Relaxed structures from a DFT study of these cases:
- C on N's site with added H near the interface of Al2O3 on GaN(0001)
- C on N's site near the interface of Al2O3 on GaN(0001)

They can include metastable forms and reference structures, such as a clean host or a free molecule. Learned potentials proposed many of the starting structures, and made any amorphous part.

A periodic cell (Al52CGa75H4N74O79, charge +3), relaxed in r2SCAN:
285
Lattice="11.4785 0 0 -0.4415 11.47 0 -0.3313 -0.3754 23.6772" pbc="T T T"
N 2.533 4.007 0.037
N 7.878 5.507 0.047
N 0.803 10.093 0.045
N 8.756 2.473 0.109
N 6.554 0.183 0.224
N 0.346 1.7 0.183
N 10.964 4.793 0.176
N 4.764 6.274 0.199
N 6.979 8.563 0.151
N 3.922 9.367 0.212
N 1.698 7.069 0.259
N 10.059 7.843 0.281
N 9.171 10.911 0.259
Ga 5.175 1.49 0.662
Ga 2.17 2.205 0.678
Ga 7.368 3.751 0.677
Ga 4.317 4.469 0.732
Ga 2.558 10.636 0.738
Ga 8.313 0.744 0.837
Ga 10.486 3.01 0.784
Ga 1.254 5.248 0.799
Ga 9.582 6.026 0.816
Ga 6.575 6.763 0.778
Ga 3.493 7.579 0.833
Ga 0.354 8.362 0.832
Ga 5.692 9.841 0.82
Ga 10.976 11.352 0.784
Ga 8.701 9.106 0.866
N 5.204 1.466 2.654
N 2.125 2.226 2.657
N 10.514 2.995 2.73
N 7.412 3.756 2.676
N 4.321 4.506 2.701
N 6.552 6.809 2.738
N 2.557 10.647 2.704
N 10.966 11.402 2.731
N 8.304 0.717 2.767
N 1.247 5.286 2.751
N 9.625 6.043 2.761
N 3.451 7.579 2.775
N 0.369 8.349 2.778
N 8.74 9.116 2.794
N 5.673 9.877 2.756
Ga 6.525 0.209 3.344
Ga 3.45 0.966 3.314
Ga 0.37 1.724 3.341
Ga 5.656 3.239 3.316
Ga 2.57 3.993 3.338
Ga 4.788 6.285 3.337
Ga 3.894 9.385 3.339
Ga 8.736 2.507 3.357
Ga 10.952 4.777 3.368
Ga 7.858 5.523 3.363
Ga 1.688 7.066 3.389
Ga 10.065 7.83 3.375
Ga 6.977 8.591 3.394
Ga 0.809 10.143 3.373
Ga 9.191 10.908 3.376
N 6.534 0.211 5.298
N 3.446 0.976 5.282
N 0.361 1.74 5.312
N 8.749 2.505 5.32
N 5.66 3.265 5.285
N 2.563 4.012 5.309
N 10.949 4.79 5.336
N 7.879 5.554 5.325
N 4.793 6.309 5.304
N 10.069 7.842 5.336
N 6.987 8.614 5.346
N 3.899 9.392 5.297
N 0.798 10.155 5.331
N 9.194 10.909 5.333
N 1.682 7.075 5.385
Ga 11.39 -0.034 5.949
Ga 8.299 0.714 5.926
Ga 5.214 1.485 5.909
Ga 2.127 2.233 5.942
Ga 7.421 3.778 5.936
Ga 4.333 4.529 5.915
Ga 1.232 5.253 5.928
Ga 6.559 6.826 5.946
Ga 3.497 7.607 5.877
Ga 0.331 8.384 5.922
Ga 5.665 9.904 5.935
Ga 2.578 10.664 5.912
Ga 10.509 3.007 5.951
Ga 9.632 6.068 5.979
Ga 8.757 9.124 5.964
N -0.085 -0.028 7.923
N 8.299 0.708 7.886
N 5.212 1.499 7.862
N 2.123 2.252 7.922
N 10.512 3.03 7.925
N 7.427 3.798 7.894
N 4.316 4.554 7.878
N 6.563 6.849 7.905
N 3.48 7.615 7.876
N 0.359 8.383 7.938
N 8.789 9.121 7.929
N 5.663 9.91 7.893
N 2.581 10.664 7.859
N 1.227 5.284 7.974
N 9.648 6.093 7.954
Ga 1.702 7.094 8.136
Ga 6.527 0.235 8.518
Ga 3.467 0.964 8.493
Ga 0.351 1.76 8.528
Ga 8.729 2.49 8.497
Ga 5.653 3.28 8.474
Ga 4.801 6.327 8.488
Ga 7.003 8.648 8.515
Ga 3.9 9.411 8.51
Ga 0.835 10.182 8.499
Ga 9.173 10.915 8.528
Ga 2.59 4.023 8.554
Ga 10.912 4.802 8.611
Ga 7.878 5.576 8.557
Ga 10.091 7.857 8.641
N 3.483 0.931 10.441
N 8.679 2.465 10.43
N 5.634 3.308 10.412
N 4.79 6.353 10.422
N 0.848 10.283 10.433
N 6.489 0.269 10.477
N 7.877 5.587 10.531
N 7.003 8.688 10.46
N 3.892 9.408 10.453
N 9.177 10.927 10.517
N 0.337 1.789 10.559
N 2.612 3.982 10.552
N 10.846 4.76 10.605
N 10.12 7.881 10.622
Ga -0.104 -0.022 10.944
Ga 7.397 3.78 11.018
Ga 5.661 9.948 11.046
Ga 5.184 1.56 11.081
Ga 2.189 2.134 11.085
Ga 10.353 2.947 11.138
Ga 4.392 4.596 11.077
Ga 6.55 6.888 11.065
Ga 3.578 7.654 11.136
Ga 2.606 10.66 11.146
Ga 8.242 0.716 11.182
Ga 8.735 9.158 11.186
Ga 9.595 6.107 11.33
Ga 1.094 4.745 11.353
Ga 0.177 8.8 11.447
C 1.613 7.462 11.586
O 1.217 6.436 12.194
H 8.202 0.591 12.713
O 7.27 3.372 12.827
O 2.031 1.727 12.914
O 4.744 1.998 12.884
O 4.732 4.768 12.938
O 6.623 7.264 12.857
O 5.439 9.925 12.876
O 10.213 2.584 13.012
O 0.926 3.979 12.998
O 3.939 7.52 12.963
O 8.991 8.925 13.018
O -0.094 9.936 12.951
O 2.65 10.663 13.067
O 9.193 6.13 13.189
Al 0.459 2.282 13.643
Al 5.623 3.36 13.728
Al 8.146 7.549 13.749
Al 5.4 8.301 13.835
Al 8.618 2.855 13.901
Al 4.044 6.057 13.945
Al 4.241 10.694 13.939
Al 3.361 1.905 14.116
Al 1.153 10.895 14.212
O 0.129 0.64 14.336
Al 10.366 9.217 14.329
Al 1.217 4.604 14.576
O 8.527 1.31 14.834
O 5.308 0.563 14.935
O 2.522 5.753 14.855
O 6.972 8.543 14.869
O 4.119 3.331 14.975
Al 9.53 5.713 14.976
O 4.417 9.356 15.025
O 8.988 4.025 15.115
O 5.091 6.779 15.108
O 2.863 0.561 15.25
O 1.254 2.905 15.204
O 6.673 2.987 15.168
O -0.203 5.281 15.236
O 9.676 7.673 15.158
Al 10.085 0.565 15.269
O 0.568 9.566 15.305
O 9.323 10.321 15.321
Al 6.862 1.166 15.574
O 7.569 5.967 15.611
Al 7.831 9.644 15.975
Al 7.481 4.246 16.229
Al 6.488 7.268 16.176
Al 2.447 6.487 16.519
O 6.966 11.031 16.481
Al 4.333 0.797 16.559
O 10.574 1.597 16.619
Al 4.287 3.873 16.701
O 2.649 8.209 16.679
Al 4.112 9.137 16.705
Al 0.816 2.187 16.81
Al 0.911 8.838 16.93
Al -0.167 5.318 17.035
O 9.646 5.913 17.035
O 0.771 6.804 17.072
Al 9.526 7.683 17.133
O 7.886 8.296 17.126
O 6.026 1.455 17.177
O 3.689 2.335 17.349
O 5.895 4.485 17.299
O 3.162 5.146 17.431
O 5.324 8.002 17.387
O 10.671 8.96 17.491
O 3.97 10.722 17.488
O 0.374 3.734 17.552
O 8.542 3.809 17.704
Al 9.542 2.396 17.865
Al 7.04 0.358 18.027
O 1.49 1.341 18.181
O 8.549 1.075 18.494
O 1.54 9.741 18.466
Al 9.017 5.367 18.723
Al 3.38 2.303 19.116
Al 5.891 4.617 19.137
O 9.656 7.267 19.089
Al 5.08 7.65 19.106
Al 1.545 -0.105 19.206
Al 10.254 9.31 19.2
O 10.525 2.241 19.345
O 10.773 5.04 19.25
O 5.898 10.82 19.272
O -0.63 11.023 19.347
Al 0.327 3.484 19.419
Al 2.94 5.304 19.422
O 4.659 5.973 19.393
O 3.748 8.782 19.429
O 8.667 10.148 19.378
Al 4.098 10.613 19.403
O 2.179 3.63 19.509
O 1.685 6.612 19.524
O 3.412 0.549 19.606
Al 9.848 0.505 19.625
O 4.874 3.246 19.673
O 7.513 5.183 19.682
Al 1.954 8.414 19.7
Al -0.198 6.692 19.856
O 6.507 8.107 19.95
Al 7.102 9.707 19.884
O 0.126 8.49 20.125
O 1.607 -0.319 21.138
O 6.759 2.084 21.327
O 0.478 3.634 21.301
O 3.07 5.144 21.33
O 3.998 10.591 21.344
O 9.319 0.666 21.355
O 3.427 2.264 21.503
O 10.746 6.271 21.546
O 2.053 8.624 21.511
Al 5.277 2.945 21.579
O 8.974 3.875 21.568
O 5.814 4.771 21.565
O 7.236 9.777 21.649
Al 3.182 0.43 21.683
Al 7.596 5.135 21.672
O 8.013 6.915 21.722
O 4.84 7.629 21.743
O 10.018 9.266 21.722
Al 2.233 3.635 21.8
Al 0.489 9.579 21.787
Al 8.361 2.149 21.904
Al 6.638 8.078 21.895
Al 10.594 4.513 22.008
Al 4.495 5.891 22.024
Al 3.677 8.983 22.042
Al 9.619 7.525 22.131
Al 8.769 10.505 22.113
H -0.017 1.308 22.839
H 6.259 -0.227 22.88
H 1.383 6.726 22.916
N 3.106 0.517 23.645
N 5.276 2.869 23.642

A periodic cell (Al52CGa75H4N74O79, charge +2, net moment 1 μB), relaxed in r2SCAN:
285
Lattice="11.4785 0 0 -0.4415 11.47 0 -0.3313 -0.3754 23.6772" pbc="T T T"
N 7.87 5.508 0.041
N 8.746 2.471 0.11
N 2.533 4.013 0.061
N 10.958 4.796 0.15
N 0.804 10.096 0.055
N 6.545 0.182 0.226
N 0.34 1.703 0.189
N 4.759 6.272 0.189
N 6.973 8.564 0.154
N 3.913 9.364 0.205
N 1.689 7.071 0.262
N 10.05 7.847 0.295
N 9.167 10.915 0.271
Ga 5.167 1.494 0.664
Ga 2.163 2.208 0.689
Ga 7.359 3.754 0.674
Ga 4.316 4.473 0.742
Ga 2.555 10.635 0.745
Ga 8.303 0.745 0.84
Ga 10.477 3.019 0.776
Ga 1.237 5.251 0.8
Ga 9.576 6.022 0.808
Ga 6.566 6.762 0.778
Ga 3.485 7.576 0.828
Ga 0.346 8.365 0.84
Ga 5.678 9.839 0.821
Ga 10.974 11.354 0.794
Ga 8.692 9.108 0.874
N 5.184 1.468 2.655
N 2.107 2.228 2.664
N 10.494 2.999 2.727
N 7.391 3.758 2.675
N 4.303 4.51 2.709
N 1.225 5.286 2.749
N 6.53 6.809 2.738
N 2.539 10.644 2.711
N 10.949 11.402 2.739
N 8.283 0.717 2.769
N 9.605 6.042 2.759
N 3.432 7.578 2.768
N 0.349 8.351 2.78
N 8.719 9.117 2.801
N 5.65 9.876 2.757
Ga 6.503 0.208 3.347
Ga 3.43 0.965 3.319
Ga 0.348 1.727 3.344
Ga 5.636 3.241 3.322
Ga 2.548 3.999 3.346
Ga 4.764 6.289 3.35
Ga 8.715 2.51 3.357
Ga 10.932 4.779 3.375
Ga 7.836 5.525 3.366
Ga 1.668 7.065 3.391
Ga 10.046 7.829 3.382
Ga 6.954 8.591 3.398
Ga 3.873 9.378 3.351
Ga 0.79 10.14 3.385
Ga 9.169 10.91 3.382
N 6.501 0.21 5.298
N 3.415 0.974 5.282
N 0.33 1.74 5.31
N 8.715 2.507 5.318
N 5.628 3.265 5.288
N 2.53 4.019 5.316
N 10.921 4.794 5.341
N 7.84 5.556 5.327
N 4.754 6.315 5.314
N 10.04 7.842 5.342
N 6.952 8.614 5.347
N 3.865 9.382 5.307
N 0.765 10.146 5.34
N 9.159 10.911 5.335
N 1.649 7.073 5.367
Ga 11.358 -0.037 5.95
Ga 8.262 0.717 5.932
Ga 5.181 1.484 5.916
Ga 2.096 2.235 5.941
Ga 10.476 3.009 5.949
Ga 7.386 3.778 5.945
Ga 4.303 4.532 5.926
Ga 3.441 7.599 5.912
Ga 0.31 8.367 5.944
Ga 5.628 9.903 5.944
Ga 2.546 10.661 5.919
Ga 1.203 5.272 5.952
Ga 9.593 6.067 5.981
Ga 6.518 6.829 5.958
Ga 8.721 9.124 5.966
N 11.349 -0.027 7.918
N 8.251 0.713 7.888
N 5.17 1.498 7.862
N 2.087 2.249 7.912
N 10.468 3.028 7.915
N 7.381 3.795 7.901
N 4.284 4.555 7.884
N 6.51 6.856 7.915
N 3.414 7.606 7.898
N 0.312 8.369 7.947
N 8.732 9.126 7.926
N 5.617 9.916 7.896
N 2.539 10.66 7.86
N 1.184 5.286 7.986
N 9.59 6.088 7.951
Ga 1.648 7.091 8.317
Ga 6.479 0.239 8.539
Ga 3.429 0.959 8.502
Ga 0.314 1.766 8.518
Ga 8.689 2.492 8.508
Ga 5.609 3.271 8.497
Ga 2.556 4.018 8.549
Ga 4.748 6.331 8.516
Ga 6.947 8.656 8.536
Ga 3.857 9.402 8.521
Ga 0.788 10.175 8.491
Ga 9.124 10.919 8.524
Ga 10.86 4.799 8.6
Ga 7.817 5.576 8.567
Ga 10.028 7.857 8.633
N 3.437 0.919 10.439
N 8.647 2.472 10.439
N 5.584 3.288 10.432
N 4.734 6.36 10.446
N 3.845 9.399 10.45
N 0.783 10.257 10.422
N 6.441 0.285 10.492
N 0.299 1.794 10.53
N 2.584 3.974 10.531
N 7.794 5.585 10.539
N 6.933 8.709 10.479
N 9.126 10.937 10.509
N 10.78 4.765 10.592
N 10.011 7.879 10.599
Ga -0.146 -0.018 10.889
Ga 7.345 3.767 11.038
Ga 2.152 2.132 11.09
Ga 4.359 4.595 11.091
Ga 6.48 6.908 11.09
Ga 5.588 9.974 11.087
Ga 2.548 10.638 11.13
Ga 8.194 0.724 11.193
Ga 5.117 1.549 11.15
Ga 10.325 2.941 11.154
Ga 3.509 7.663 11.192
Ga 8.676 9.175 11.184
Ga 1.051 4.76 11.263
Ga 9.511 6.112 11.296
Ga 0.154 8.688 11.349
C 1.575 7.381 11.432
O 1.277 6.344 12.326
H 8.198 0.602 12.725
O 7.256 3.325 12.838
O 1.99 1.737 12.886
O 4.781 4.751 12.936
O 6.55 7.332 12.881
O -0.102 9.743 12.933
O 5.319 10.046 12.903
O 4.669 1.945 12.958
O 10.225 2.627 13.032
O 0.957 3.997 12.978
O 3.973 7.542 12.989
O 8.913 8.974 13.02
O 2.556 10.595 13.008
O 9.099 6.168 13.155
Al 0.484 2.353 13.693
Al 8.077 7.6 13.735
Al 5.604 3.28 13.762
Al 5.336 8.453 13.841
Al 8.622 2.853 13.918
Al 1.113 5.447 13.904
Al 4.152 6.073 13.933
Al 4.085 10.883 14.028
Al 1.077 10.767 14.063
O 0.128 0.582 14.224
Al 3.103 2.075 14.282
Al 10.328 9.171 14.307
O 2.561 5.871 14.769
O 8.622 1.314 14.863
Al 9.448 5.744 14.926
O 6.932 8.581 14.906
O 5.532 0.526 15.001
O 4.175 3.39 14.999
O -0.226 5.395 14.961
O 4.34 9.43 15.031
O 3.146 0.45 15.128
O 9.019 4.039 15.115
O 9.631 7.666 15.136
O 1.489 2.625 15.209
O 6.741 2.975 15.184
O 5.061 6.771 15.214
Al 10.16 0.529 15.256
O 0.579 9.537 15.292
O 9.356 10.294 15.334
Al 7.001 1.164 15.638
O 7.582 5.969 15.638
Al 7.869 9.63 16.014
Al 6.489 7.278 16.196
Al 7.509 4.236 16.251
Al 4.511 0.809 16.536
Al 2.569 6.498 16.455
O 10.669 1.556 16.614
O 7.093 11.038 16.582
Al 4.339 3.891 16.708
Al -0.06 5.295 16.727
Al 4.142 9.185 16.718
Al 0.893 2.2 16.815
O 2.706 8.216 16.753
O 0.855 6.763 16.909
Al 0.957 8.806 16.894
O 9.766 5.856 16.987
O 7.923 8.261 17.139
O 6.147 1.489 17.237
Al 9.553 7.617 17.152
O 3.773 2.315 17.308
O 5.941 4.486 17.325
O 3.215 5.156 17.409
O 5.363 8.065 17.414
O 0.335 3.764 17.481
O 10.717 8.891 17.475
O 4.044 10.76 17.53
O 8.597 3.784 17.698
Al 9.635 2.392 17.846
Al 7.119 0.376 18.098
O 1.588 1.402 18.226
O 8.626 1.102 18.535
O 1.551 9.749 18.456
Al 9.086 5.309 18.714
Al 3.343 2.288 19.044
O 9.67 7.178 19.047
Al 5.091 7.668 19.115
Al 10.323 9.354 19.146
Al 1.602 -0.094 19.208
Al 5.906 4.614 19.16
O 10.612 2.23 19.333
O 5.957 10.829 19.325
O -0.581 11.054 19.291
Al 0.357 3.511 19.417
O 2.186 3.66 19.444
O 10.746 4.965 19.419
Al 2.951 5.315 19.391
O 4.67 5.989 19.393
O 8.727 10.134 19.39
Al 4.151 10.632 19.432
O 1.676 6.619 19.477
O 3.764 8.803 19.466
Al 9.91 0.53 19.645
O 3.439 0.552 19.636
O 4.85 3.248 19.664
O 7.549 5.155 19.676
Al 1.956 8.42 19.684
Al -0.203 6.667 19.855
Al 7.158 9.685 19.885
O 6.525 8.1 19.962
O 0.114 8.487 20.107
O 1.613 -0.322 21.138
O 6.757 2.082 21.322
O 0.521 3.613 21.319
O 3.068 5.147 21.317
O 9.35 0.671 21.365
O 4.012 10.6 21.371
O 3.424 2.273 21.531
O 5.82 4.771 21.54
O 2.048 8.619 21.501
Al 5.267 2.94 21.557
O 8.98 3.863 21.576
O 10.781 6.304 21.576
Al 3.187 0.439 21.69
Al 7.61 5.132 21.651
O 8.031 6.914 21.724
O 4.848 7.629 21.745
O 7.274 9.763 21.652
Al 2.249 3.641 21.836
O 10.048 9.276 21.753
Al 0.493 9.576 21.796
Al 8.36 2.148 21.907
Al 6.649 8.075 21.9
Al 10.613 4.518 21.96
Al 4.498 5.889 22.011
Al 3.676 8.981 22.032
Al 9.632 7.534 22.145
Al 8.792 10.508 22.126
H -0.018 1.313 22.845
H 6.245 -0.229 22.882
H 1.362 6.727 22.918
N 5.27 2.873 23.641
N 3.098 0.519 23.654

A periodic cell (Al52CGa75H4N74O79, charge +1), relaxed in r2SCAN:
285
Lattice="11.4785 0 0 -0.4415 11.47 0 -0.3313 -0.3754 23.6772" pbc="T T T"
N 7.86 5.495 0.04
N 0.795 10.086 0.037
N 8.74 2.456 0.112
N 2.526 4.004 0.075
N 10.952 4.784 0.123
N 6.54 0.172 0.232
N 0.337 1.685 0.189
N 4.75 6.262 0.17
N 1.685 7.06 0.25
N 6.964 8.552 0.153
N 3.907 9.364 0.188
N 10.044 7.831 0.295
N 9.155 10.888 0.287
Ga 5.16 1.483 0.668
Ga 2.159 2.193 0.694
Ga 7.354 3.736 0.67
Ga 4.312 4.465 0.744
Ga 2.546 10.626 0.737
Ga 8.301 0.731 0.849
Ga 10.475 3.006 0.763
Ga 1.224 5.24 0.792
Ga 9.575 6.001 0.798
Ga 6.557 6.749 0.768
Ga 3.483 7.572 0.811
Ga 0.343 8.355 0.827
Ga 5.671 9.827 0.821
Ga 10.967 11.335 0.793
Ga 8.684 9.083 0.883
N 5.188 1.44 2.664
N 2.114 2.199 2.669
N 10.504 2.968 2.719
N 7.398 3.727 2.677
N 4.31 4.487 2.71
N 1.229 5.26 2.738
N 6.535 6.786 2.732
N 2.543 10.622 2.705
N 10.956 11.372 2.74
N 8.291 0.69 2.779
N 9.613 6.012 2.751
N 3.441 7.562 2.751
N 0.356 8.329 2.765
N 8.726 9.089 2.81
N 5.654 9.854 2.761
Ga 3.434 0.935 3.336
Ga 5.642 3.213 3.328
Ga 2.551 3.972 3.348
Ga 4.767 6.269 3.346
Ga 6.511 0.184 3.362
Ga 0.356 1.695 3.353
Ga 8.729 2.483 3.366
Ga 10.942 4.745 3.376
Ga 7.843 5.496 3.357
Ga 1.676 7.04 3.379
Ga 10.061 7.798 3.381
Ga 6.96 8.566 3.401
Ga 3.873 9.358 3.359
Ga 0.8 10.11 3.393
Ga 9.183 10.882 3.394
N 6.522 0.181 5.316
N 3.426 0.934 5.302
N 0.35 1.687 5.317
N 8.741 2.466 5.327
N 5.644 3.222 5.294
N 2.543 3.977 5.31
N 10.939 4.742 5.332
N 7.85 5.513 5.315
N 4.764 6.284 5.302
N 1.668 7.037 5.329
N 10.064 7.801 5.336
N 6.971 8.584 5.348
N 3.872 9.359 5.313
N 0.788 10.102 5.341
N 9.189 10.876 5.348
Ga 5.188 1.446 5.943
Ga 7.407 3.734 5.949
Ga 4.313 4.499 5.92
Ga 6.531 6.792 5.946
Ga 3.439 7.567 5.929
Ga -0.083 -0.089 5.988
Ga 8.292 0.677 5.957
Ga 2.105 2.199 5.968
Ga 10.51 2.958 5.974
Ga 1.223 5.252 5.968
Ga 9.613 6.018 5.963
Ga 0.349 8.314 5.971
Ga 8.751 9.086 5.971
Ga 5.639 9.869 5.952
Ga 2.549 10.626 5.968
N 8.303 0.659 7.914
N 5.179 1.447 7.893
N 2.099 2.194 7.935
N 10.521 2.938 7.938
N 7.417 3.733 7.903
N 4.312 4.512 7.87
N 1.213 5.242 7.924
N 9.611 6.013 7.92
N 6.546 6.809 7.897
N 3.444 7.577 7.865
N 0.35 8.306 7.922
N 8.778 9.08 7.928
N 5.645 9.88 7.902
N 2.539 10.622 7.922
N -0.064 -0.108 7.951
Ga 8.74 2.444 8.541
Ga 5.633 3.233 8.501
Ga 2.566 3.98 8.538
Ga 4.766 6.303 8.483
Ga 6.987 8.611 8.515
Ga 3.877 9.356 8.534
Ga 6.519 0.201 8.551
Ga 3.428 0.927 8.579
Ga 0.354 1.66 8.629
Ga 10.912 4.735 8.575
Ga 7.846 5.521 8.559
Ga 1.698 7.038 8.572
Ga 10.082 7.774 8.592
Ga 0.801 10.065 8.613
Ga 9.203 10.871 8.579
N 5.621 3.264 10.427
N 4.785 6.33 10.41
N 7.001 8.67 10.448
N 6.498 0.265 10.497
N 3.4 0.934 10.533
N 8.731 2.441 10.478
N 2.59 3.977 10.504
N 7.806 5.532 10.522
C 1.729 7.018 10.541
N 3.892 9.411 10.473
N 9.231 10.877 10.527
N 0.345 1.622 10.627
N 10.845 4.708 10.551
N 10.084 7.738 10.553
N 0.814 10.003 10.582
Ga 1.171 5.218 11.025
Ga 7.384 3.718 11.053
Ga 4.361 4.57 11.078
Ga 6.515 6.882 11.089
Ga 3.489 7.645 11.114
Ga 8.775 9.115 11.115
Ga 5.653 9.948 11.075
Ga 8.279 0.672 11.187
Ga 5.145 1.53 11.17
Ga 2.114 2.212 11.216
Ga 10.458 2.908 11.159
Ga 2.549 10.62 11.216
Ga 9.529 6.004 11.296
Ga 0.331 8.241 11.331
Ga -0.513 11.271 11.323
H 8.332 0.58 12.716
O 6.616 7.396 12.844
O 4.785 1.941 12.938
O 7.311 3.361 12.869
O 4.774 4.788 12.912
O 1.068 4.994 12.852
O 3.947 7.543 12.894
O 9.092 8.963 12.931
O 5.362 10.024 12.886
O 1.829 2.431 13.046
O 10.381 2.981 13.088
O 9.05 6.124 13.145
O -0.234 10.701 13.098
O 2.566 10.828 13.09
O 0.211 7.847 13.21
Al 8.167 7.671 13.691
Al 5.598 3.309 13.751
Al 0.495 3.565 13.809
Al 5.332 8.409 13.825
Al 8.71 2.901 13.902
Al 4.053 6.094 13.911
Al 4.173 10.91 13.947
Al 0.837 6.355 13.953
Al 10.578 9.203 14.111
Al 1.142 11.141 14.326
Al 2.846 2.393 14.525
O 8.649 1.323 14.75
O 2.446 6.201 14.736
O -0.287 5.22 14.85
Al 9.35 5.729 14.937
O 6.978 8.63 14.864
O 5.535 0.491 15.015
O 4.127 3.584 14.991
O 4.275 9.438 14.979
O 5.097 6.864 15.074
O 9.638 7.628 15.111
O 3.049 0.732 15.211
O 0.418 0.784 15.182
O 6.662 2.981 15.22
O 8.973 4.016 15.193
O 0.708 9.624 15.241
O 9.443 10.254 15.229
Al 10.145 0.512 15.38
O 1.371 3.136 15.358
Al 7.026 1.178 15.602
O 7.538 5.949 15.662
Al 7.962 9.65 15.961
Al 6.509 7.324 16.143
Al 7.457 4.226 16.295
Al 4.502 0.849 16.509
Al 2.445 6.511 16.487
Al 0.63 1.99 16.646
O 7.25 11.102 16.57
Al 4.335 3.966 16.722
Al -0.136 5.097 16.653
Al 4.086 9.175 16.669
O 10.323 1.479 16.837
O 0.755 6.561 16.848
O 2.611 8.228 16.836
Al 0.976 9.064 16.893
O 9.742 5.832 16.97
Al 9.613 7.615 17.04
O 7.966 8.278 17.097
O 6.149 1.455 17.214
O 3.806 2.371 17.279
O 5.914 4.527 17.363
O 3.215 5.218 17.402
O 5.336 8.066 17.359
O 10.759 8.908 17.44
O 0.034 3.584 17.515
O 3.983 10.766 17.469
O 8.499 3.83 17.778
Al 9.538 2.461 18.039
Al 7.136 0.375 18.091
O 1.51 1.396 18.123
O 1.552 9.845 18.472
Al 9.057 5.365 18.707
O 8.488 1.189 18.769
Al 3.295 2.321 18.971
O 9.691 7.224 19.011
Al 5.07 7.681 19.07
Al 10.27 9.315 19.122
Al 1.533 -0.025 19.203
Al 5.886 4.639 19.194
O 5.904 10.799 19.262
O -0.631 11.029 19.309
Al 0.311 3.476 19.387
O 2.138 3.68 19.361
Al 2.92 5.327 19.373
O 4.641 6.012 19.415
O 1.661 6.645 19.447
O 3.744 8.815 19.432
O 8.68 10.128 19.364
Al 4.091 10.656 19.37
O 10.559 2.207 19.498
O 10.703 4.965 19.457
O 3.392 0.603 19.604
Al 9.862 0.507 19.687
O 4.809 3.268 19.667
O 7.527 5.211 19.707
Al 1.939 8.448 19.655
Al -0.203 6.673 19.83
O 6.498 8.095 19.943
Al 7.111 9.689 19.872
O 0.109 8.508 20.087
O 1.579 -0.284 21.139
O 6.729 2.081 21.346
O 0.532 3.622 21.313
O 3.037 5.145 21.303
O 3.977 10.623 21.331
O 9.325 0.633 21.419
Al 5.237 2.938 21.548
O 5.8 4.769 21.534
O 2.037 8.644 21.476
O 3.404 2.287 21.552
O 8.957 3.857 21.581
Al 7.596 5.13 21.647
O 10.782 6.32 21.567
O 7.237 9.759 21.642
Al 3.162 0.458 21.674
O 8.018 6.918 21.73
O 4.829 7.64 21.746
O 10.022 9.263 21.747
Al 0.473 9.59 21.765
Al 8.344 2.133 21.898
Al 2.233 3.645 21.859
Al 10.603 4.518 21.914
Al 6.63 8.068 21.888
Al 4.474 5.895 21.983
Al 3.663 9.002 22.008
Al 9.624 7.527 22.145
Al 8.762 10.479 22.144
H -0.017 1.289 22.844
H 6.245 -0.232 22.888
H 1.351 6.713 22.906
N 3.093 0.51 23.651
N 5.261 2.863 23.651
